DFT results

[RPBE] W2VN3 [R32], v_V×, 24-atom supercell: average DOS within approximately ±0.4 eV of the Fermi level = 0.323 states/eV per atom
[SevenNet-0 (machine-learned potential)] AlInO3 [R3c], Al_In×, relative to the pure elements, supercell of 40 atoms: defect formation enthalpy ΔHf = -3.22 eV